{"formula": "amorphous 1:4:1 indium-gallium-zinc oxide", "case": "O atom (bonded to 2 Ga and 1 Zn; 3.06 Å from the defect) at an O vacancy (charge +2; the missing O was bonded to 3 Ga; nearest metals Ga at 2.3 Å, Ga at 2.3 Å, Ga at 2.9 Å, Zn at 3.0 Å and Ga at 3.0 Å)", "xc": "DFT-r2SCAN", "remark": "not checked against measurements; a learned potential made the glass; includes a lasting rearrangement of the glass; without the cell's charged background, about 0.2 eV higher per unit of positive charge; with the core hole its sign may differ", "initial-state O 1s core-level shift (CLS) from the mean O binding energy in the defect-free film [eV]": -0.05, "initial-state oxygen 1s core-electron binding energy minus that of the same atom without the defect [eV]": 0.17}
{"formula": "amorphous In-Zn-O with In:Zn = 5:1", "case": "O atom (neighbours In at 2.11 Å (which has 5 O), In at 2.14 Å (5 O), In at 2.20 Å (5 O); 3.22 Å from the defect) at an O vacancy (charge +2; the missing O was bonded to 3 In; nearest metals In at 2.3 Å, In at 2.5 Å, In at 3.0 Å, In at 3.6 Å and In at 3.7 Å)", "xc": "DFT-r2SCAN", "remark": "not checked against measurements; a learned potential made the glass; includes a lasting rearrangement of the glass; without the cell's charged background, about 0.2 eV higher per unit of positive charge; with the core hole its sign may differ", "initial-state O 1s core-level shift (CLS) from the mean O binding energy in the defect-free film [eV]": -0.03, "initial-state oxygen 1s core-electron binding energy minus that of the same atom without the defect [eV]": -0.56}
{"formula": "amorphous 10:1:1 indium-gallium-zinc oxide", "case": "O atom (bonded to 4 In; 3.97 Å from the defect) at interstitial H (charge +1; as a hydroxyl; nearest metals In at 2.8 Å, In at 2.9 Å, In at 2.9 Å, In at 3.0 Å and In at 3.0 Å)", "xc": "DFT-r2SCAN", "remark": "not checked against measurements; a learned potential made the glass; includes a lasting rearrangement of the glass; without the cell's charged background, about 0.2 eV higher per unit of positive charge; with the core hole its sign may differ", "initial-state O 1s core-level shift (CLS) from the mean O binding energy in the defect-free film [eV]": 0.27, "initial-state oxygen 1s core-electron binding energy minus that of the same atom without the defect [eV]": 0.03}
{"formula": "amorphous 5:1:3 indium-gallium-zinc oxide", "case": "O atom (bonded to 2 In and 2 Zn; 3.21 Å from the defect) at interstitial H (charge -1; as a hydroxyl; nearest metals Zn at 2.3 Å, Zn at 2.4 Å, In at 2.5 Å, Zn at 2.7 Å and Ga at 2.8 Å)", "xc": "DFT-r2SCAN", "remark": "not checked against measurements; a learned potential made the glass; the structure isn't a minimum in HSE06; it may ionize in a larger cell; metals trap two of the electrons, and in HSE06 such forms are almost never as stable as charge +1; includes a lasting rearrangement of the glass; without the cell's charged background, about 0.2 eV higher per unit of positive charge; with the core hole its sign may differ", "initial-state O 1s core-level shift (CLS) from the mean O binding energy in the defect-free film [eV]": 0.15, "initial-state oxygen 1s core-electron binding energy minus that of the same atom without the defect [eV]": -0.27}
{"formula": "InGaZnO4 quenched into the amorphous state at 3 K ps⁻¹", "case": "O atom (bonded to 2 In and 2 Ga; 2.73 Å from the defect) at an O vacancy holding one H (charge -1; as H on metal; the missing O was bonded to 3 Ga; nearest metals Ga at 1.7 Å, Ga at 2.0 Å, Ga at 2.2 Å, Ga at 3.0 Å and Zn at 3.3 Å)", "xc": "DFT-r2SCAN", "remark": "not checked against measurements; a learned potential made the glass; metals trap two of the electrons, and in HSE06 such forms are almost never as stable as charge +1; without the cell's charged background, about 0.2 eV higher per unit of positive charge; with the core hole its sign may differ", "initial-state O 1s core-level shift (CLS) from the mean O binding energy in the defect-free film [eV]": -0.24, "initial-state oxygen 1s core-electron binding energy minus that of the same atom without the defect [eV]": 0.23}
{"formula": "amorphous 1:2:1 indium-gallium-zinc oxide", "case": "O atom (bonded to 2 Ga and 1 Zn; 3.90 Å from the defect) at an O vacancy holding two H (charge +2; as one H on metal and a hydroxyl; the missing O was bonded to 2 In, 1 Ga and 1 Zn; nearest metals Zn at 2.0 Å, In at 2.2 Å, In at 2.3 Å, Ga at 2.5 Å and In at 3.4 Å)", "xc": "DFT-r2SCAN", "remark": "not checked against measurements; a learned potential made the glass; without the cell's charged background, about 0.2 eV higher per unit of positive charge; with the core hole its sign may differ", "initial-state O 1s core-level shift (CLS) from the mean O binding energy in the defect-free film [eV]": -0.30, "initial-state oxygen 1s core-electron binding energy minus that of the same atom without the defect [eV]": -0.14}
{"formula": "amorphous 2:3:1 indium-gallium-zinc oxide", "case": "O atom (bonded to 1 In, 1 Ga and 1 Zn; 2.84 Å from the defect) at an O vacancy with one H 3.4 Å away (charge -1; as H on metal; the missing O was bonded to 2 In, 1 Ga and 1 Zn; the metals nearest to the vacant site are In at 1.5 Å, In at 1.8 Å, In at 2.6 Å, In at 2.8 Å and Ga at 3.4 Å)", "xc": "DFT-r2SCAN", "remark": "not checked against measurements; a learned potential made the glass; metals trap two of the electrons, and in HSE06 such forms are almost never as stable as charge +1; without the cell's charged background, about 0.2 eV higher per unit of positive charge; with the core hole its sign may differ", "initial-state O 1s core-level shift (CLS) from the mean O binding energy in the defect-free film [eV]": -0.05, "initial-state oxygen 1s core-electron binding energy minus that of the same atom without the defect [eV]": -0.07}
{"formula": "amorphous Ga-Zn oxide (Ga:Zn = 1:2)", "case": "O atom (bonded to 1 Ga and 3 Zn; 3.49 Å from the defect) at an O vacancy with one H 2.6 Å away (charge -1; as H on metal; the missing O was bonded to 4 Zn; the metals nearest to the vacant site are Zn at 1.5 Å, Zn at 1.6 Å, Zn at 1.8 Å, Zn at 2.1 Å and Zn at 3.5 Å)", "xc": "DFT-r2SCAN", "remark": "not checked against measurements; a learned potential made the glass; metals trap two of the electrons, and in HSE06 such forms are almost never as stable as charge +1; without the cell's charged background, about 0.2 eV higher per unit of positive charge; with the core hole its sign may differ", "initial-state O 1s core-level shift (CLS) from the mean O binding energy in the defect-free film [eV]": -0.12, "initial-state oxygen 1s core-electron binding energy minus that of the same atom without the defect [eV]": -0.23}